## monoclinic ZrO2 in P21/c, vacancy of O, charge +1, spin 1/2, on the O site with 3 Zr at a mean 2.09 Å, about C1 symmetry, nucleus: Zr with 6 O at 2.04 to 2.26 Å, 3.47 Å from the atom with the most spin
HSE06 results
remark: hardly checked against measurements for such a metal; the orbital term is left out, and may be large; the isotropic part lacks core polarization
axial hyperfine parameter b of ⁹¹Zr (defined by A∥ = a + 2b): -10.3 MHz

## monoclinic HfZrO<sub>4</sub> in Pc, no. 7, aluminum substituting for zirconium, polar orthorhombic phase, Hf and Zr in alternate (001) planes, charge +1, spin 1, about C1 symmetry, nucleus: Zr with 7 O at 2.00 to 2.51 Å, 2.51 Å from the atom with the most spin
DD-PBE0 on HSE06 geometries results
remark: a lower, rearranged state exists; the isotropic part lacks core polarization
axial hyperfine parameter b of ⁹¹Zr (defined by A∥ = a + 2b): -0.14 MHz